Simulation summary

| crystal | symmetry | case | theory | longest Ir–neighbour distance in the first coordination sphere [Å] | volumetric strain [%] |
|---|---|---|---|---|---|
| IrCo5 | Amm2 | at p = 3 GPa | PBE | 2.581 | -1.325 |
| W6Ir5Pt | Pmm2 | at p = 5 GPa | r2SCAN | 2.804 | -1.369 |